Calculated properties

* cadmium polonide [F-43m], hole transport: r2SCAN + SOC (remark: The undoped crystal's own electrons and holes change the coefficient by 10 μV/K or more up to 10¹⁹ per cm³ at 300 K, up to 10¹⁹ at 600 K and up to 10²⁰ at 900 K, and the second set's often at heavier doping and lower temperature too. Those values, of which some even have their sign reversed, hang on the gap, and on giving electrons and holes the same relaxation time. r2SCAN can close a real gap. HSE06 gives these bands no gap) Seebeck coefficient at 600 K (doping 1e+18 per cm³) -40 μV/K, Seebeck coefficient at 600 K (doping 1e+19 per cm³) 38 μV/K, Seebeck coefficient at 600 K (doping 1e+20 per cm³) 140 μV/K, Seebeck coefficient at 600 K (doping 1e+21 per cm³) 47 μV/K
* marcasite ruthenium diphosphide: HSE06 + SOC undoped Seebeck coefficient (a, 600 K) 128 μV/K, undoped Seebeck coefficient (a, 900 K) 52 μV/K, undoped Seebeck coefficient (b, 600 K) 725 μV/K, undoped Seebeck coefficient (b, 900 K) 521 μV/K, undoped Seebeck coefficient (c, 600 K) 196 μV/K, undoped Seebeck coefficient (c, 900 K) 76 μV/K
* Rb5LiNiSi2O8 [C2/c], at a temperature of 300 K: r2SCAN+U median free path (heat carriers) 2.2 nm, median speed (heat carriers) 1.8 km/s, median lifetime (heat carriers) 1.3 ps
* Rb2LiVO4 [Cmc21]: r²SCAN mean longitudinal polar phonon 35 meV
* Nb3SBr7 [P3m1]: r2SCAN+rVV10 nearest neighbours (Nb–S) 2.39 Å, nearest neighbours (Nb–Br) 2.55 Å
* diniobium carbide [Pnma]: r2SCAN + SOC (remark: The undoped crystal's own electrons and holes change the coefficient by 10 μV/K or more up to 10²¹ per cm³ at 300 K, up to 10²¹ at 600 K and up to 10²¹ at 900 K, and the second set's often at heavier doping and lower temperature too. Those values, of which some even have their sign reversed, hang on the overlap, and on giving electrons and holes the same relaxation time. r2SCAN can close a real gap) undoped conductivity over relaxation time (300 K) 91 ×10¹⁸ per Ω m s, undoped conductivity over relaxation time (600 K) 99 ×10¹⁸ per Ω m s, undoped conductivity over relaxation time (900 K) 110 ×10¹⁸ per Ω m s
* As2SeS2 [P21/c], hole transport: r2SCAN + SOC (remark: The undoped crystal's own electrons and holes change the coefficient by 10 μV/K or more up to 10¹⁸ per cm³ at 900 K, and the second set's often at heavier doping and lower temperature too. Those values hang on the gap, and on giving electrons and holes the same relaxation time. r2SCAN usually makes a gap too narrow. HSE06 gives these bands a gap of 1.80 eV) Seebeck coefficient at 600 K (doping 1e+18 per cm³) 659 μV/K, Seebeck coefficient at 600 K (doping 1e+19 per cm³) 462 μV/K, Seebeck coefficient at 600 K (doping 1e+20 per cm³) 270 μV/K, Seebeck coefficient at 600 K (doping 1e+21 per cm³) 106 μV/K
* AgMoO3F [P21/m]: r²SCAN electron Frohlich coupling 3.42, electron polaron binding 175 meV, electron polaron mass 4.2 m_e, mean longitudinal polar phonon 49 meV
* CaFeTeO6 [P312]: r2SCAN+U and PBEsol+U elastic constant (C11) 229 GPa, elastic constant (C12) 111 GPa, elastic constant (C13) 56.0 GPa, elastic constant (C33) 119 GPa, elastic constant (C44) 39.5 GPa, elastic constant (C15) -19.1 GPa
* monoclinic magnesium tungstate, hole transport: r2SCAN + SOC Seebeck coefficient at 900 K (doping 1e+18 per cm³) 869 μV/K, Seebeck coefficient at 900 K (doping 1e+19 per cm³) 670 μV/K, Seebeck coefficient at 900 K (doping 1e+20 per cm³) 472 μV/K, Seebeck coefficient at 900 K (doping 1e+21 per cm³) 274 μV/K
* Zn2BeO3 [Imm2], hole transport: r2SCAN + SOC Seebeck coefficient at 900 K (doping 1e+18 per cm³) 765 μV/K, Seebeck coefficient at 900 K (doping 1e+19 per cm³) 567 μV/K, Seebeck coefficient at 900 K (doping 1e+20 per cm³) 371 μV/K, Seebeck coefficient at 900 K (doping 1e+21 per cm³) 190 μV/K
* melilite-type Er2Be2GeO7: r²SCAN mean on site force constant (Er) 221 N/m, mean on site force constant (Be) 288 N/m, mean on site force constant (Ge) 650 N/m, mean on site force constant (O) 273 N/m